DFT results

At the HSE06 level, Ca5Si2N6 (C2/m) shows a calculated least direct gap of 3.79 eV.

At the r2SCAN level, Li2RaBaH6 (P4/mmm) shows a calculated band gap of 2.87 eV.

According to r²SCAN+rVV10, Li2ThN2 (10-11) (P-3m1) has a surface energy of 0.97 J/m2.

At the r2SCAN level, LaNiZn (P-62m) shows a calculated band gap of 0.00 eV.

According to VASP (RPBE), Pd3Au/Ir(111) under −1% strain has a d-band centre of -2.08 eV, a lowest exchange energy with the second layer of 0.98 eV, a height of OH above the scaling line of 0.15 eV, an overpotential of oxygen reduction of 0.521 V and an overpotential of hydrogen evolution of 0.06 V.

At the VASP (r²SCAN) level, InP:Ge ([Ge] = 1×10¹³ cm⁻³, ε = +0.6%) (remark: the next with an even envelope) shows a splitting to the next level of 29.6 meV.

At the r2SCAN level, BaZrMo2S6 (P-6) shows a calculated band gap of 0.73 eV.

At the r²SCAN+rVV10 level, Cs2CaMgCl6 (P4/mmm) shows a hole self-trapping energy of 1.12 eV and a depth of the self-trapped hole's level of 3.16 eV.